Computed values

According to HSE, NbCaO₄ (P2₁/c) has a heat of formation of -2.69 eV/atom. At the r²SCAN level, Cu₇Ge₃ (C2/m) shows a heat of formation of 0.09 eV/atom. At the HSEsol level, Rh₂BaSi₉ (C2/c) shows a heat of formation of -0.50 eV/atom. According to r²SCAN, SnCu₅ (C2/m) has a heat of formation of 0.05 eV/atom. At the r²SCAN+rVV10 level, TmCoC (P42/mmc) shows a heat of formation of -0.44 eV/atom. At the r²SCAN level, AgSbSe (Pnma) shows a heat of formation of -0.13 eV/atom. According to r²SCAN, strontium gallate (P2₁/c) has a heat of formation of -2.46 eV/atom. At the HSE level, sodium disilicate (Ccc2) shows a heat of formation of -2.60 eV/atom. As measured, Na2Si2O5 (monoclinic, P21/c) has a formation enthalpy of -2473.6 kJ/mol, or -2.8486 eV/atom (298 K). According to r²SCAN, AlIn₂P₃ (Cc) has a heat of formation of -0.50 eV/atom. According to r²SCAN, InCu₅Y₁₂ (Immm) has a heat of formation of -0.22 eV/atom. According to rev-vdW-DF2, Zr₃Si₂ (P4/mbm) has a heat of formation of -0.90 eV/atom. Experimentally, Zr3Si2 (P4/mbm) has a formation enthalpy of -385 kJ/mol, or -0.798 eV/atom (298 K). According to r²SCAN, BiCdMg₁₄ (P-6m2) has a heat of formation of -0.03 eV/atom. At the r²SCAN level, Zr₃O₂ (R-3c) shows a heat of formation of -2.29 eV/atom. At the r²SCAN level, Sc5Se6 (C2/m) shows a heat of formation of -1.92 eV/atom. According to r²SCAN, Cd₂Au (P6₃/mmc) has a heat of formation of -0.16 eV/atom. At the r²SCAN+rVV10 level, CdPbAg₂Te₃S (Cm) shows a heat of formation of -0.19 eV/atom. According to HSEsol, CaZnF4 (I41/a) has a heat of formation of -3.31 eV/atom. According to r²SCAN, Ni₄LaP₃ (P4/mmm) has a heat of formation of -0.83 eV/atom. At the r²SCAN level, Ti₃LiO₆ (Cm) shows a heat of formation of -3.16 eV/atom. At the r²SCAN level, CoCaIO₆ (P312) shows a heat of formation of -1.41 eV/atom. According to r²SCAN, PtScSr (P4/nmm) has a heat of formation of -0.90 eV/atom. At the r²SCAN+rVV10 level, CdHg₂Te₃ (Imm2) shows a heat of formation of -0.28 eV/atom. At the HSE level, Sc₃SbO₇ (Cmcm) shows a heat of formation of -2.95 eV/atom. At the r²SCAN level, RuPuB₄ (Cmmm) shows a heat of formation of -0.61 eV/atom. At the r²SCAN+rVV10 level, In₂CdGeP₄ (I-42m) shows a heat of formation of -0.25 eV/atom. At the r²SCAN level, TaTiN (P3m1) shows a heat of formation of -1.27 eV/atom. According to r²SCAN, Pt₂NiNdSi (P4mm) has a heat of formation of -0.97 eV/atom. At the HSE level, MoLuO₄ (P-1) shows a heat of formation of -2.65 eV/atom. At the r²SCAN+U level, Ni4CoO8 (C2/m) shows a heat of formation of -0.93 eV/atom. According to r²SCAN+rVV10, Ti₂Ge (P6₃/mmc) has a heat of formation of -0.63 eV/atom. According to r²SCAN, CoPtO2 (R-3m) has a heat of formation of -1.08 eV/atom. According to r²SCAN+rVV10, ZnCu₂GeTe₄ (I-42m) (without spin polarization) has a heat of formation of -0.20 eV/atom.